DFT results

Formula & Symmetry & Method & Remark & DOS within ~0.4 eV of E_F [states/eV per atom] \\
\hline
SnTa3 & Pm-3n & WC & doubtful & 0.908 \\
Ru2Pt2GeSi3 & Pm & rSCAN & - & 0.192 \\